Computed values

Crystal	Symmetry	Case	Functional	Result
wurtzite aluminum nitride	P6_3mc, No. 186	-	DFT-HSE06	nitrogen–aluminum distance for the 3 closest aluminum neighbors 1.89 Å; force constant k of the N–Al stretch (3 nearest Al atoms) 8.8 eV/Å²; distance between N and its 4th closest Al neighbour 1.90 Å; N–Al stretching force constant for the 4th nearest Al atom 7.9 eV/Å²
B3 aluminum arsenide	-	N dopant on an As site (N_As), neutral charge state	DFT-PBEsol	nitrogen–aluminum distance for the 4 closest aluminum neighbors 2.03 Å; force constant k of the N–Al stretch (4 nearest Al atoms) 3.3 eV/Å²
α-aluminum oxide	-	N interstitial defect (N_i), q = -3	DFT-HSE06	nitrogen–aluminum distance for the 2 closest aluminum neighbors 1.84 Å; force constant k of the N–Al stretch (2 nearest Al atoms) 11.0 eV/Å²; 3rd shortest N–Al interatomic distance 1.88 Å; N–Al stretching force constant for the 3rd nearest Al atom 9.0 eV/Å²; distance between N and its 4th closest Al neighbour 1.93 Å; N–Al stretching force constant for the 4th nearest Al atom 5.5 eV/Å²
zinc-blende aluminum antimonide	-	N dopant on a Sb site (N_Sb), neutral charge state	DFT-HSE06	nitrogen–aluminum distance for the 4 closest aluminum neighbors 2.06 Å; force constant k of the N–Al stretch (4 nearest Al atoms) 2.4 eV/Å²